DFT results

compound & space group & method & average distance from the Te site to its 2 nearest neighbors [angstrom] \\
\hline
monoclinic NaNiTe$_2$ & C2/c, #15 & DFT (PBEsol) & 2.499 \\